Computed values

| Formula | Symmetry | Case | Theory | Electron affinity [eV] |
|---|---|---|---|---|
| (100) AlBP₂ surface | No. 31 | 8.6-Å-thick slab | HSE06 | 3.66 |